Compound	Space group	System	Method	Remark	Energy difference ΔE with respect to the P4mm arrangement having 50% dissimilar-atom pairs [meV atom⁻¹]
Sn$_{5}$Ge$_{3}$O$_{8}$	No. 99	ordering with P4mm symmetry, 17% of pairs unlike	MACE-MPA-0 (machine-learned potential)	doubtful: it includes the strain energy of another functional's geometry	-1.675